Computed values

HgIn<sub>2</sub>Te<sub>2</sub>Se<sub>2</sub> (space group #3) by optB88-vdW → bulk modulus 29 GPa
Cd<sub>3</sub>In<sub>2</sub>GaP<sub>3</sub>Se<sub>3</sub> (space group #8), +1.6% biaxial strain in the (010) plane, other dimensions held by r2SCAN → energy relative to the unstrained cell 5.928 meV/atom, mean in-plane stress, positive in tension 2.198 GPa
Nb<sub>3</sub>IrRu<sub>2</sub> (space group #123) by PET-OMat-S (machine-learned potential) → elastic constant C44 62.13 GPa, Poisson's ratio (Hill average) 0.375, longitudinal speed of sound in a polycrystal 5.195 km/s, transverse speed of sound in a polycrystal 2.323 km/s, elastic Debye temperature 308.4 K
ordered Na<sub>0.75</sub>Li<sub>0.25</sub>Cl (space group #44) by PBEsol → formation energy -1.80 eV/atom
MgSnF<sub>6</sub> (space group #148) by r2SCAN+D3(BJ) → lowest optical phonon at the zone centre (negative if imaginary) 126.5 cm⁻¹, mean electronic relative permittivity 2.057, long-wavelength refractive index (mean over directions) 1.434, birefringence (extraordinary less ordinary index) 0.004
alpha-Zr, +1.5% shear strain between [11-20] and [0001] by r2SCAN → phonon-limited resistivity at 300 K 43.0 μΩ cm; vs experimental value: unstrained Zr (α, P63/mmc): resistivity 41 μΩ cm (293 K)
Al2SSeTe (space group Cm) by PBEsol → lowest optical phonon at the zone centre (negative if imaginary) 51.36 cm⁻¹
TlAlS<sub>2</sub> (space group #15) by HSE06 (remark: doubtful: it relaxed to a cell whose proportions differ from the given one's by over 8%) → lowest optical phonon at the zone centre (negative if imaginary) 34.81 cm⁻¹
L10 ZnPt by LDA → formation energy -0.58 eV/atom
Ba<sub>5</sub>Bi<sub>2</sub>OS (space group #123) by PBEsol → bulk modulus 37 GPa
RbPbH2 (space group C2) by r2SCAN → hole mass (harmonic mean over directions) 1.276 m_e
Fe<sub>2</sub>Pt (space group #227) by EAM (force field) → lowest optical phonon at the zone centre (negative if imaginary) 60.06 cm⁻¹
Ba3SrMg2As4 (space group Cm) by r2SCAN → mean distance from Ba to its 7 nearest neighbours 3.448 Å, mean distance from Sr to its 7 nearest neighbours 3.258 Å
ordered Ga<sub>0.4</sub>Al<sub>0.6</sub>P<sub>0.6</sub>Sb<sub>0.4</sub> (space group #160) by PBEsol → formation energy -0.28 eV/atom
L12 Mn<sub>3</sub>Pt, -1.2% uniaxial strain along [110] by mBEEF → net magnetic moment 3.16 μB/atom
ordered LiIn<sub>0.5</sub>Al<sub>0.5</sub>Se<sub>2</sub> (space group #82) by TM → hole mass (harmonic mean over directions) 0.650 m_e